Calculations on a C atom (in C6H19HfN3; bonded to 3 H and N; C-N 1.47 Å; one of 2 alike) of reacted Hf(NMe2)4 (split into C6H19HfN3 (with H from the slab, on Hf and O) and C2H7N (with H from the slab, with no bond to the surface)) on hydroxylated monoclinic HfO2(-111), with 2.3 terminal OH, 2.3 bridging OH and 2.3 H2O per nm² (coverage 0.76 per nm²) with PBEsol ΔSCF on r2SCAN+rVV10 geometries (remark: its lab check passed, but had no case like this; other products may be lower) yield an EB(C 1s) (adsorbate-free surface E_vac = 0, calibrated to one experimental line) of 291.19 eV.